With r²SCAN on HSE06 geometries, we obtain for Hf incorporated on the Al sublattice next to interstitial H in θ-Al₂O₃ (S = 1/2 center of charge -1 and roughly Cs symmetry, on the Al site coordinated by 6 O at 1.93 Å on average) a net spin on all the Al atoms of 0.24 electrons, a net spin on all the H atoms of 0.10 electrons, a net spin on all the Hf atoms of 0.35 electrons and a net spin on all the O atoms of 0.30 electrons.